Q: What does r²SCAN+rVV10 with HSE06 band edges give for a hexagonal WN(10-10)/tetragonal GeO2(100) stack, lattice match 2 (remark: this method failed a lab check: a barrier's change between two metals on one substrate)?
A: The n-type SBH is 0.0283 eV and the p-type SBH is 3.72 eV.

Task: estimate the r²SCAN+rVV10 result for the TiSi2(001) [Cmcm]/monoclinic HfO2(10-1) interface (remark: this method failed a lab check: work of separation).
Answer: work of separation 1.31 J/m2

Task: estimate the r²SCAN+rVV10 result for Rh(001) on an YF3(001) substrate.
Answer: interfacial spacing d 2.09 Å

Task: estimate the r²SCAN with HSE06 band edges result for Tb/BP(110) (remark: this method failed a lab check: a barrier's change between two contacts on one III–V crystal; this method failed a lab check: a barrier's change between two nitrides or other such compounds on Si or Ge; 4f levels left out).
Answer: n-type SBH 1.45 eV and p-type SBH 0.495 eV